Calculations on Zr-site As in m-ZrO₂ (net magnetization 0 μB (q = +1), 1 μB (q = 0)) with DD-r2SCAN (remark: one charge is never the lowest (negative U)) yield a mass-weighted displacement ΔQ between the charge states (+1/0) of 5.16 amu^½ Å and a largest displacement of an atom between the charge states (+1/0) of 0.62 Å.

With rev-vdW-DF2//r2SCAN+rVV10, we obtain for m-HfO₂(1̄11), initially bare, θ(HBr) = 5.3 nm⁻² (1.31 nm² supercell) (remark: a rebuilt layer, which a real surface needn't reach) a shift of the vacuum level from the unmodified surface (against the potential deep in the slab) of 0.80 eV.